LAK on r2SCAN geometries predicts that an O atom (of a hydroxyl; neighbours In at 2.07 Å (which has 6 O), In at 2.21 Å (4 O), In at 2.54 Å (7 O); H at 0.973 Å; 0.97 Å from the defect) at interstitial H (charge -1; as a hydroxyl; nearest metals In at 2.4 Å, In at 2.5 Å, In at 2.8 Å, In at 2.9 Å and In at 2.9 Å) in amorphous In-Ga-Zn oxide (In:Ga:Zn = 4:1:1) (remark: such values missed their lab check; a learned potential made the glass; it may ionize in a larger cell; metals trap two of the electrons, and in HSE06 such forms are almost never as stable as charge +1; includes a lasting rearrangement of the glass; the sign means little, as η is near 1) has a quadrupole coupling C_Q of ¹⁷O of -6.47 MHz and a field-gradient asymmetry η of 0.80.

DFT-r2SCAN gives an In atom (bonded to 5 O; to 4 O without the defect; 3.20 Å from the defect) at an O vacancy (charge +2; the missing O was bonded to 3 In; nearest metals In at 2.3 Å, In at 2.5 Å, In at 3.0 Å, In at 3.2 Å and In at 3.5 Å) in amorphous indium gallium zinc oxide with an atomic ratio of In:Ga:Zn = 10:1:1 (remark: not checked against measurements; a learned potential made the glass; without the cell's charged background, about 0.2 eV higher per unit of positive charge; with the core hole its sign may differ) an initial-state In 1s binding-energy shift (relative to its element's mean in the defect-free film) of -0.17 eV and an initial-state In 1s binding-energy shift (relative to the same atom without the defect) of -0.09 eV.

harmonic transition-state theory on RPBE//rev-vdW-DF2 gives the reaction SiH4* + Cl* → SiH3* + HCl* on Ni-terminated δ-Ni2Si(100) (axes b < a < c) a log10 of the forward rate constant in s⁻¹ (200 °C, per site at unit coverages) of 3.0, a log10 of the forward rate constant in s⁻¹ (300 °C, per site at unit coverages) of 4.8, a log10 of the forward rate constant in s⁻¹ (400 °C, per site at unit coverages) of 6.0 and a log10 of the backward rate constant in s⁻¹ (300 °C, per site at unit coverages) of 9.0.

HSE06-D3(BJ)//r2SCAN+rVV10 gives bis(cyclopentadienyl)dihydridomolybdenum adsorbed on a-SiO2 with a surface OH coverage of 4.1 per nm² (surface cell area 1.45 nm²) (remark: not checked against measurements; one patch of a glass that a learned potential made; the slab has a lower form) a molecular adsorption energy (negative if bound) of -1.36 eV.

ωB97M-V//ωB97X-D3(BJ) gives the gas-phase dissociation AsEt3⁺ → AsEt2⁺ + C2H5 (remark: not checked against measurements) a dissociation energy at 0 K of 2.34 eV.

r2SCAN-D4//ωB97X-D3(BJ) gives gaseous ZnMe(NEt2) (name: (diethylamido)(methyl)zinc) (remark: not checked against measurements; the ion is at best metastable) an adiabatic electron affinity of -0.34 eV and an anion vertical detachment energy of 0.74 eV.

LAK on r2SCAN geometries predicts that an O atom (bonded to 3 Ga at 1.80 to 1.95 Å) in amorphous InGaZnO4 of low density (5.53 g/cm³) (defect-free, quenched sample 7) (remark: such values missed their lab check; a learned potential made the glass) has a quadrupole coupling C_Q of ¹⁷O of 4.32 MHz.

rev-vdW-DF2 gives the cyclic adsorbate cyclo[CCCH2CHCHCHCH2CH] on a Rh(211) slab a net Bader charge on the adsorbate of -0.39 e, a work function change on adsorption (one adsorbate per 1.07 nm²) of -0.84 eV and a highest harmonic wavenumber of the adsorbate of 3027 cm-1.

rev-vdW-DF2//r2SCAN+rVV10 gives the etch step *HfBr + HBr(g) → *HfBr-Br + H (on 1 O) (HBr splitting its H-Br bond; once the site has reacted with 1 HBr) on bare m-HfO2(-111) surface (1.31 nm² supercell) (remark: not checked against measurements; other bonds change too; the product isn't quite the equation's) a reaction energy (from the separated reactants to the product) of -0.78 eV.

RPBE predicts that the B_Si defect in orthorhombic RhSi (rhodium monosilicide) (Pnma) (remark: not checked against measurements) has a formation energy relative to that of B's most stable site (extreme Rh-rich limit, where a native defect costs no energy) of 0.00 eV, a formation energy relative to that of B's most stable site (extreme Si-rich limit, where a native defect costs no energy) of 1.26 eV and a formation energy relative to that of B's most stable site (chemical potentials midway between their two extremes) of 0.00 eV.

HSE06 + Boltzmann transport with a constant relaxation time gives cubic LaB6 (lanthanum hexaboride) (Pm-3m) (r2SCAN-optimized geometry) (remark: the same calculation in r2SCAN missed its lab check on Hall coefficients for a constant mean free path) an ordinary weak-field Hall coefficient at 295 K (negative if electron-like) of -4.27 ×10⁻¹⁰ m³/C.

LC-ωPBE-D3(BJ)/SMD//B3LYP-D4 predicts that Si–Si bond rupture in aqueous medium with OH⁻ as the etching species (silicon represented by the cluster SiH(SiH3)(OH)–SiH3) (with 3 extra explicit water molecules and 1 M etchant, via an associative route) (remark: this method missed its lab check) has a Gibbs energy of the product complex relative to the separated reactants (25 °C) of -87.7 kJ/mol.